First-principles data

r2SCAN gives an O atom (bonded to 1 In, 1 Ga and 1 Zn at 1.79 to 2.21 Å) in reduced-density amorphous InGaZnO4 (ρ = 4.75 g cm⁻³) (defect-free, quenched sample 6) (remark: such values missed their lab check; a learned potential made the glass) a C_Q(¹⁷O) of 4.67 MHz and an asymmetry parameter η of the electric field gradient tensor of 0.56.
LAK on r2SCAN geometries predicts that an O atom (bonded to 3 In and 1 Zn; 3.33 Å from the defect) at interstitial H (charge -1; as H on metal; nearest metals Zn at 1.7 Å, Zn at 1.7 Å, Ga at 2.5 Å, Zn at 3.0 Å and Ga at 3.2 Å) in amorphous In-Ga-Zn oxide (In:Ga:Zn = 1:1:2) (remark: such values missed their lab check; a learned potential made the glass; usually not the lowest form at this charge) has a C_Q(¹⁷O) of -2.44 MHz.
HSE06 on r2SCAN geometries gives an O atom (bonded to 2 In and 2 Zn; 2.95 Å from the defect) at an O vacancy holding one H (charge +1; as H on metal; the missing O was bonded to 2 In and 2 Ga; nearest metals Ga at 1.8 Å, Ga at 2.1 Å, In at 2.5 Å, In at 2.5 Å and Zn at 3.2 Å) in amorphous multicomponent oxide with In, Ga and Zn cations in a mole ratio of 4:2:3 (remark: such values missed their lab check; a learned potential made the glass) a C_Q(¹⁷O) of -2.17 MHz.
LAK on r2SCAN geometries predicts that an O atom (bonded to 1 In and 2 Zn; 1.83 Å from the defect) at interstitial H (charge +1; as a hydroxyl; nearest metals Zn at 2.3 Å, In at 2.7 Å, Zn at 2.7 Å, Zn at 2.8 Å and In at 2.8 Å) in amorphous In-Zn oxide (In:Zn = 1:3) (remark: such values missed their lab check; a learned potential made the glass) has a C_Q(¹⁷O) of 3.49 MHz.